{"compound": "hexagonal La2O3", "space_group": "P-3m1", "system": "Pb on La's site", "method": "HSE06 hybrid DFT", "remark": "this method missed its lab check", "most positive stable charge state [e]": 1, "lowest stable net charge [e]": -1}
{"compound": "Al3YN4", "space_group": "Cm", "system": "Co on the Al site (Co_Al), ordered alloy, Wyckoff position 2a, coordinated by 4 N at an average distance of 1.96 Å", "method": "HSE06 hybrid DFT", "remark": "a charge may not be stable; a further charge may be stable; this method missed its lab check", "most positive stable charge state [e]": 2, "lowest stable net charge [e]": -3}
{"compound": "monoclinic As2Te3", "system": "F on the Te site (F_Te), at the 4i position with 3 As nearest neighbours at 2.82 Å on average", "method": "r2SCAN+rVV10 with HSE06 band edges", "remark": "this method missed its lab check", "most positive stable charge state [e]": 1, "lowest stable net charge [e]": -1}
{"compound": "α-Si3N4", "space_group": "P31c", "system": "Gd on Si's site, on the 6c site with 4 N neighbours at a mean 1.74 Å", "method": "r2SCAN with HSE06 band edges", "remark": "this method missed its lab check", "most positive stable charge state [e]": 1, "lowest stable net charge [e]": -1}
{"compound": "zinc-blende AlP", "space_group": "F-43m", "system": "interstitial O", "method": "DD-RSH-CAM", "remark": "a further charge may be stable; a lower state may be missing; this method missed its lab check", "most positive stable charge state [e]": 0.00, "lowest stable net charge [e]": -2}
{"compound": "ZrO2", "space_group": "P42/nmc", "system": "Sc on the Zr site (Sc_Zr)", "method": "HSE06 hybrid DFT", "remark": "not checked against measurements", "most positive stable charge state [e]": 1, "lowest stable net charge [e]": -1}
{"compound": "zincblende Ge0.5Si0.5", "system": "interstitial Mn atom (Mn_i)", "method": "DD-RSH-CAM", "remark": "a lower state may be missing; this method missed its lab check", "most positive stable charge state [e]": 2, "lowest stable net charge [e]": 0.00}
{"compound": "tungstenite (WS2)", "space_group": "P63/mmc", "system": "interstitial Na atom (Na_i)", "method": "HSE06 hybrid DFT", "remark": "a lower state may be missing; this method missed its lab check", "most positive stable charge state [e]": 1, "lowest stable net charge [e]": 0.00}
{"compound": "Ge", "system": "interstitial K atom (K_i)", "method": "r2SCAN with HSE06 band edges", "remark": "a lower state may be missing; this method missed its lab check", "most positive stable charge state [e]": 1, "lowest stable net charge [e]": 0.00}
{"compound": "2H-MoS2", "space_group": "P63/mmc", "system": "B on S's site", "method": "r2SCAN+rVV10 with HSE06 band edges", "most positive stable charge state [e]": 0.00, "lowest stable net charge [e]": -1}
{"compound": "ordered Ge0.25Si0.75", "space_group": "P-4m2", "system": "interstitial Au atom (Au_i), ordered phase of the alloy", "method": "r2SCAN with HSE06 band edges", "remark": "a lower state may be missing; this method missed its lab check", "most positive stable charge state [e]": 1}
{"compound": "zinc-blende InAs", "space_group": "F-43m", "system": "Sn on As's site", "method": "HSE06 hybrid DFT", "remark": "a charge may not be stable; this method missed its lab check", "most positive stable charge state [e]": 1, "lowest stable net charge [e]": -1}
{"compound": "α-quartz SiO2", "space_group": "P3221", "system": "Fe on the Si site (Fe_Si)", "method": "r2SCAN with HSE06 band edges", "remark": "this method missed its lab check", "most positive stable charge state [e]": 1, "lowest stable net charge [e]": -2}
{"compound": "GaN", "system": "K on the Ga site (K_Ga)", "method": "HSE06 hybrid DFT", "most positive stable charge state [e]": 1, "lowest stable net charge [e]": -2}
{"compound": "Cl adatom on a freestanding 2H-MoSe2 monolayer", "method": "dielectric-dependent range-separated hybrid r2SCAN", "maximum stable charge state [e]": 1, "lower end of the range of stable charges [e]": -1}
{"compound": "monoclinic HfO2", "space_group": "P21/c", "system": "interstitial P", "method": "r2SCAN with HSE06 band edges", "remark": "a lower state may be missing", "most positive stable charge state [e]": 5, "lowest stable net charge [e]": -3}
{"compound": "GaAs", "system": "Mn on the Ga site (Mn_Ga)", "method": "DD-RSH-CAM", "remark": "this method missed its lab check", "most positive stable charge state [e]": 0.00, "lowest stable net charge [e]": -1}
{"compound": "MgAl2O4 spinel", "space_group": "Fd-3m", "system": "La on Mg's site", "method": "r2SCAN with HSE06 band edges", "remark": "a further charge may be stable; this method missed its lab check", "most positive stable charge state [e]": 1, "lowest stable net charge [e]": 0.00}
{"compound": "α-SnO", "space_group": "P4/nmm", "system": "Ga on Sn's site", "method": "DD-RSH-CAM", "remark": "a charge may not be stable; this method missed its lab check", "most positive stable charge state [e]": 1, "lowest stable net charge [e]": -1}
{"compound": "wurtzite BeO", "system": "B on the Be site (B_Be)", "method": "DD-RSH-CAM", "remark": "this method missed its lab check", "most positive stable charge state [e]": 1, "lowest stable net charge [e]": -1}
{"compound": "ferroelectric LiNbO3", "space_group": "R3c", "system": "Mo on Li's site", "method": "r2SCAN with HSE06 band edges", "remark": "a further charge may be stable", "most positive stable charge state [e]": 5, "lowest stable net charge [e]": -1}
{"compound": "hexagonal CdS", "system": "Sb on the S site (Sb_S)", "method": "HSE06 hybrid DFT", "remark": "a further charge may be stable; not checked against measurements", "most positive stable charge state [e]": 3, "lowest stable net charge [e]": -1}
{"compound": "H-for-S substitution in a freestanding monolayer of GaS", "method": "dielectric-dependent range-separated hybrid r2SCAN", "maximum stable charge state [e]": 1, "lower end of the range of stable charges [e]": -1}
{"compound": "ordered Hf0.5Zr0.5O2", "space_group": "P21", "system": "Mg on the Zr site (Mg_Zr), ordered phase of the alloy", "method": "DD-RSH-CAM", "remark": "a further charge may be stable", "most positive stable charge state [e]": 0.00, "lowest stable net charge [e]": -2}